First-principles data

Within r²SCAN, cubic antiperovskite Mg<sub>3</sub>AsN is found to have a Mg–N nearest-neighbor distance of 2.10 angstrom and a Mg–As nearest-neighbor distance of 2.97 angstrom.